| Compound | Space group | System | Theory | Remark | Result |
|---|---|---|---|---|---|
| Ru substituting for Sc at the Σ5 (210)[001] symmetric tilt grain boundary in L12 Al3Sc | - | one solute atom per 1.12 nm² | DFT (PBEsol) | not checked against measurements | Rice-Wang change in the work of separation per solute atom (negative if embrittling) (solute at its most stable site on either fracture surface) -0.55 eV |
| Ru + Hg system (two neutral atoms in free space) | - | lowest electronic state found | scalar-relativistic r²SCAN | - | energy of the next electron configuration found above the lowest (1.6 Å apart) 0.03 eV; energy of the next electron configuration found above the lowest (1.8 Å apart) 0.48 eV; energy of the next electron configuration found above the lowest (2 Å apart) 0.34 eV; energy of the next electron configuration found above the lowest (2.2 Å apart) 0.04 eV; energy of the next electron configuration found above the lowest (2.4 Å apart) 0.03 eV; energy of the next electron configuration found above the lowest (2.6 Å apart) 0.02 eV |
| hydroxylated anatase TiO₂(001) surface bearing 4.7 terminal OH/nm², after 4.7 OH/nm² were substituted by F | - | 1.28 nm² cell | HSE06//r²SCAN+rVV10 | - | shift of the vacuum level from the unmodified surface (against the potential deep in the slab) 0.97 eV |
| a 4-atom Mo cluster on Cu(100) | - | unreacted with the surface | DFT (PBEsol) | the same calculation in r2SCAN+rVV10 missed its lab check | energy of the heaped or upright form less the flat-lying form 1.84 eV |
| otherwise H-covered Si(110) | - | reaction B(CH3)3(g) → B(CH3)2* + CH3* (dissociative adsorption) at two bonded surface atoms (bare Si and bare Si), 1.25 nm² cell | HSE06-D3(BJ)//r²SCAN+rVV10 | r2SCAN+rVV10 missed its lab check on barriers | activation barrier (from the adsorbed state) 0.26 eV; transition-state energy (relative to the separated reactants) -0.17 eV; reverse barrier 1.88 eV; overall barrier (largest rise from any state to a later one) 0.26 eV |
| 4H-SiC | P63mc | C on Si's site next to F on C's site, 4H polytype, charge +3, on the Si site with 4 C at 1.88 to 1.89 Å and the C site with 4 Si at 1.88 to 1.90 Å, atom: Si with 3 C at 1.82 to 1.83 Å and 1 F at 1.95 Å, 2.0 Å from the defect | DFT (r2SCAN) | - | Bader charge of Si (ground state) 2.77 e; change in the Bader charge of Si (from the perfect crystal) 0.03 e |
| CuAu-type InGaAs₂ | - | (V_As–V_Ga) defect complex, In and Ga in alternate (001) planes (the real alloy is mostly random), charge -2 | DFT (r2SCAN) | such values missed their lab check, which had only other elements; one k-point can split like atoms by about 0.3 eV | initial-state In 3d binding-energy shift from the perfect crystal (mean over 2 atoms 2.8 Å from the defect's centre) 0.00 eV; initial-state Ga 2p binding-energy shift from the perfect crystal (one atom 3.7 Å from the defect's centre) 0.20 eV; initial-state Ga 2p binding-energy shift from the perfect crystal (mean over 2 atoms 4.2 Å from the defect's centre) -0.63 eV; initial-state In 3d binding-energy shift from the perfect crystal (mean over 2 atoms 4.2 Å from the defect's centre) -0.48 eV; initial-state In 3d binding-energy shift from the perfect crystal (mean over 2 atoms 4.3 Å from the defect's centre) -0.63 eV; initial-state In 3d binding-energy shift from the perfect crystal (mean over 2 atoms 5.1 Å from the defect's centre) -0.53 eV |
| elementary step *AlBr + *H → *Al + *HBr on the Al-terminated (110) surface of Al₃Ta | - | - | harmonic transition-state theory on rev-vdW-DF2 | this method missed its lab check on barriers; only an estimate, as no saddle converged | log10 of the backward rate constant in s⁻¹ (300 °C, per site at unit coverages) 12.5 |
| amorphous SiO₂ surface with an OH density of 4.1 nm⁻² | - | bis(ethylcyclopentadienyl)ruthenium adsorbed on a full inhibitor layer of trimethoxy(propyl)silane (bound by Si(nPr)(OMe)3 + H* → SiC5H13O2* + CH4O; 2.8 per nm²), less one molecule per cell,, 1.45 nm² cell | transition-state theory on rev-vdW-DF2//r²SCAN+rVV10 | not checked against measurements; one patch of a glass that a learned potential made; the slab has a lower form; with estimated vibrations | Arrhenius activation energy of molecular desorption (250 °C) 0.63 eV; log10 of the rate constant of molecular desorption in s⁻¹ (150 °C) 10.7; log10 of the rate constant of molecular desorption in s⁻¹ (250 °C) 12.1; log10 of the rate constant of molecular desorption in s⁻¹ (350 °C) 13.1 |
| Rh | Fm3̄m, cubic | freestanding 1.14-nm-thick (100)-oriented thin film, 6 atomic layers, 300 K, current along [001] | RPBE on rescaled r²SCAN geometries | not checked against measurements | ballistic conductance per width 27.5 G₀/nm; ballistic conductance per cross-sectional area 1.84 ×10¹⁵ S/m²; ratio to the bulk's ballistic conductance per area 0.791; ratio to the bulk's conductivity (at the same constant relaxation time) 0.618 |
| zinc-blende AlP | F4̄3m, cubic | Ge_Al, charge +1 | hybrid DFT (HSE06) | - | on-site force constant of Ge (in any direction) 13.7 eV/Å² |
| amorphous InGaZnO4 of low density (5.24 g/cm³) | - | O atom (neighbours Zn at 2.00 Å (which has 4 O), Zn at 2.02 Å (4 O), Zn at 2.08 Å (4 O), In at 2.15 Å (5 O); 2.62 Å from the defect) at interstitial H (charge -1; as H on metal; nearest metals Zn at 1.8 Å, In at 1.9 Å, Zn at 2.7 Å, Ga at 2.7 Å and In at 2.8 Å) | r²SCAN ΔSCF | not checked against measurements; a learned potential made the glass; usually not the lowest form at this charge; includes a lasting rearrangement of the glass; without the cell's charged background, about 0.2 eV higher per unit of positive charge | core-level O 1s binding-energy shift (relative to its element's mean in the defect-free film) -0.69 eV |
| gaseous PdI⁺ | - | triplet, cation of: palladium monoiodide | ωB97X-D3(BJ) | a ground state's spin is unsure | Pd-I distance 2.531 Å |
| NiAl | Pm3̄m, cubic | unsupported nanowire of diameter 0.65 nm with its axis along [111], made, 14 atoms per repeat, as Al7Ni7, 300 K, current along the wire | DFT (r2SCAN) | not checked against measurements | ballistic conductance 4.77 G₀; ballistic conductance per cross-sectional area 1.12 ×10¹⁵ S/m²; ratio to the bulk's ballistic conductance per area 1.03; ratio to the bulk's conductivity (at the same constant relaxation time) 0.889 |
| In-Ga-O in the amorphous phase (In:Ga at. ratio 1:1) | - | O atom (bonded to 2 In and 1 Ga; 3.05 Å from the defect) at an O vacancy (charge +2; the missing O was bonded to 1 In and 3 Ga; nearest metals In at 2.0 Å, Ga at 2.3 Å, Ga at 2.5 Å, Ga at 2.6 Å and Ga at 2.9 Å) | HSE06 on r²SCAN geometries | such values missed their lab check; a learned potential made the glass | quadrupole coupling C_Q of ¹⁷O 6.34 MHz |
| reaction Pt(acac)* → Pt* + acac* on Pt(111) | - | acac: acetylacetonate | optB88-vdW//rev-vdW-DF2 | this method puts whole depositions too far uphill | reaction energy (each species adsorbed separately) 0.70 eV |
| a single Ru adatom on W(211) | - | - | DFT (PBEsol) | - | distance to the nearest W atom (at the easiest hop's saddle) 2.44 Å; height above the clean surface's outermost atom (at the easiest hop's saddle) 1.18 Å; Bader charge (at the easiest hop's saddle) -0.53 e; magnitude of its Hirshfeld spin moment (at the easiest hop's saddle) 0.00 μB |
| H-adatom-decorated Nb_Mo in isolated 1L 2H-MoSe₂ | - | - | hybrid DFT (HSE06) | the same atoms are lower as another defect; such sites, shapes and spins missed their lab check | distance from the Nb atom to its nearest neighbour, Se (charge -1) 2.56 Å; Bader charge of the Nb atom (charge -1) 1.48 e; distance from the H atom to its nearest neighbour, Se (charge -1) 1.52 Å; height of the H atom above the sheet's outer atomic plane (charge -1) 1.19 Å; Bader charge of the H atom (charge -1) -0.09 e |
| a free-standing (0001) film of 8 cation layers cut from α (corundum, R-3c) Al2O3 | - | indexed on a 4.8 × 4.8 × 13.0 Å cell, with 2 HF taken up on each face per 20 Å² cell | PBEsol on r²SCAN+rVV10 geometries | not checked against measurements; sensitive to the arrangement of H | magnitude of the difference between its faces' vacuum levels 1.47 eV |
| VN | P-6m2 | Co migration by the vacancy mechanism, on N's site, paired with a vacancy of N, rich limits set by the pure elements or spontaneous vacancies, ignoring other compounds | optB86b-vdW on r²SCAN geometries | the same calculation in r2SCAN missed its lab check; an upper bound; a lower path may be missing; diffusion in real samples may be far faster | activation energy of diffusion with equilibrium vacancies (V-rich) 3.50 eV; activation energy of diffusion with equilibrium vacancies (N-rich) 6.23 eV |
| Ru | P6₃/mmc, hexagonal | P randomly substituted for Ru, 6.2 per 100 lattice sites | DFT (PBEsol) | - | shortest distance from P to the nearest P 3.00 Å; shortest distance from P to the nearest Ru 2.39 Å; shortest distance from Ru to the nearest Ru 2.51 Å |
| the reaction HCOOH* + F* → HCOO* + HF* on Mo(110) precovered with 7.1 F per nm² | - | 1.12 nm² cell | harmonic transition-state theory on r²SCAN+rVV10//rev-vdW-DF2 | the same calculation in rev-vdW-DF2 missed its lab check on clean surfaces' barriers; the layer rearranges into a higher form than its reference, and a lower one may exist | log10 of the forward rate constant in s⁻¹ (200 °C, per site at unit coverages) 8.6; log10 of the forward rate constant in s⁻¹ (300 °C, per site at unit coverages) 9.3; log10 of the forward rate constant in s⁻¹ (400 °C, per site at unit coverages) 9.8 |
| an O vacancy in amorphous In-Ga oxide (In:Ga = 2:1) | - | mean over sites | DFT (r2SCAN) | a learned potential made the glass; probably too shallow; leaves out levels buried in the valence band, so may be too shallow; some of its traps are shallow in r2SCAN, and may ionise in a larger cell | filled Kohn-Sham defect level relative to the conduction band minimum (charge 0) -0.50 eV |
| Sn-doped wurtzite Zn₀.₆₇Mg₀.₃₃O with Sn on 2.08% of cation sites and charge-compensating vacancies on 2.08% of cation sites | - | stress-free, one quasi-random Zn30Mg16SnO48 cell | r²SCAN+rVV10 | - | volume per cation site 23.47 Å³; c/a ratio 1.558; mean internal parameter u 0.3946 |
| Pt3Al | I4/mcm | r2SCAN structure | DFT (r2SCAN) | the lattice has imaginary phonons at 295 K in one or more functionals | product ρλ of resistivity and mean free path (constant mean free path, along a) 11.7 ×10⁻¹⁶ Ω m²; product ρλ of resistivity and mean free path (constant mean free path, along c) 15.4 ×10⁻¹⁶ Ω m²; product ρλ of resistivity and mean free path (constant mean free path, from the conductivity's mean over directions) 12.7 ×10⁻¹⁶ Ω m² |
| bare RuAl(110) | - | Si atom (in CH3Si; bonded to C, and to 2 Ru and Al of the surface) of reacted SiMeCl3 (split into CH3Si (on Al and Ru) and 3 × Cl (on Al and Ru)), coverage 1.00 per nm² | r²SCAN ΔSCF on r²SCAN+rVV10 geometries | its lab check passed, but had no case like this; other products may be lower | core-level Si 2p3/2 binding energy (from the Fermi level, calibrated to one measured line) 99.40 eV |
| isolated AlN(101̄0) slab of 2 cation planes built from the P6_3mc wurtzite phase | - | bare | HSE06 on r²SCAN+rVV10 geometries | not checked against measurements; it may have no barrier to the lower form; only metastable | surface energy (mean of both faces) 2.2 J/m2; energy relative to the bulk wurtzite (P63mc) phase 1053.3 meV per cation; magnitude of the difference between its faces' vacuum levels 0.00 eV |
| HfZrO₄ | Pc, monoclinic | (V_Hf–V_O) defect complex, polar orthorhombic phase, Hf and Zr in alternate (001) planes, charge -1, spin 1/2, on the O site with 2 Hf and 1 Zr at a mean 2.11 Å, about C1 symmetry | PBEsol on HSE06 geometries | this charge is never the stable one | net spin on all the Hf atoms 0.00 electrons; net spin on all the O atoms 1.02 electrons; net spin on all the Zr atoms -0.02 electrons |
| bare Co(0001) | - | ordered monolayer of the phosphonic acid C11H23O3P (R-PO(OH)2 → RPO3H* + ½ H2, R = undec-10-enyl), 4.76 molecules per nm², 1 per cell | rev-vdW-DF2 | this kind of calculation missed its lab check | monolayer thickness (from the uncoated surface's top atom to the molecules', not counting H) 16.2 Å |
| amorphous In-Ga-Zn oxide (In:Ga:Zn = 4:1:1) | - | O atom (bonded to 2 Ga and 1 Zn; 2.94 Å from the defect) at an O vacancy (charge +2; the missing O was bonded to 2 In and 2 Ga; nearest metals Ga at 2.2 Å, In at 2.3 Å, In at 2.5 Å, Ga at 2.8 Å and Zn at 3.3 Å) | DFT (r2SCAN) | not checked against measurements; a learned potential made the glass; includes a lasting rearrangement of the glass; without the cell's charged background, about 0.2 eV higher per unit of positive charge; with the core hole its sign may differ | initial-state O 1s binding-energy shift (relative to its element's mean in the defect-free film) -0.07 eV; initial-state O 1s binding-energy shift (relative to the same atom without the defect) 0.13 eV |
| CH₂CCHC(CH₂)OH on the Sc/Si-terminated ScSi(010) surface (c < a < b setting) | - | - | detailed balance with unit sticking on r²SCAN+rVV10//rev-vdW-DF2 | the same calculation in rev-vdW-DF2 missed its lab check on binding energies | log10 of the desorption rate constant in s⁻¹ (200 °C) -15.4; log10 of the desorption rate constant in s⁻¹ (300 °C) -9.5; log10 of the desorption rate constant in s⁻¹ (400 °C) -5.4 |
| Re + Au system (two neutral atoms in free space) | - | lowest electronic state found, head-on collision, by centre-of-mass energy | scalar-relativistic CCSD(T) | not checked against measurements; lacks spin-orbit coupling, which matters here; less sure, as one determinant describes the pair poorly | distance of closest approach (at 3 eV) 1.958 Å; distance of closest approach (at 10 eV) 1.761 Å |